Calculated properties

monoclinic Pb3Sn2HgS6 in C2/m, no. 12 was studied in PET-OMAD-S (machine-learned potential), where its volume per atom equals 24 A^3/atom.